DFT results

crystal  system  functional  smallest In-In separation within the cluster [Å]  min. distance to a surface oxygen atom [Å]  cluster charge by Bader (QTAIM) partitioning [e]  cluster net spin magnetic moment from Hirshfeld analysis [μ_B]  adhesion energy of the cluster to the support, without cluster relaxation energy (positive = attractive) [eV]
In_3 on hydroxylated monoclinic HfO2(-111) (2.3 terminal, 2.3 bridging OH per nm²)  most stable 3D or vertical isomer  r2SCAN+rVV10  2.98  2.40  0.41  0.7  2.04